Simulation summary

tetragonal ordered Zr0.5Ti0.5Ni2Si2 [No. 123] was studied in r2SCAN, where its mismatch between the occupied Ni d states and those of Pd equals 0.30 eV. tetragonal trinickel silicide [No. 139] was studied in r2SCAN, where its mismatch between the occupied Ni d states and those of Pd equals 0.31 eV. tetragonal Ni2TiSi2 [No. 139] was studied in r2SCAN, where its mismatch between the occupied Ni d states and those of Pd equals 0.30 eV. Within r2SCAN, orthorhombic NiVAs2 [No. 62] is found to have a mismatch between the occupied Ni d states and those of Pd of 0.37 eV. Within r2SCAN, ZrNi4As2 [P42/mnm] is found to have a mismatch between the occupied Ni d states and those of Pd of 0.47 eV. Within r2SCAN, cubic VNi2Si [No. 225] is found to have a mismatch between the occupied Ni d states and those of Pd of 0.24 eV. Within r2SCAN, monoclinic Ni4ScB2 [No. 15] is found to have a mismatch between the occupied Ni d states and those of Pd of 0.35 eV. Within r2SCAN, tetragonal Ni4UB2 [No. 136] is found to have a mismatch between the occupied Ni d states and those of Pd of 0.30 eV.